PBEsol predicts that a (100) slab of dizirconium silicide (Zr2Si) [I4/mcm] (9.8 Å film) has a work function of 2.9 eV.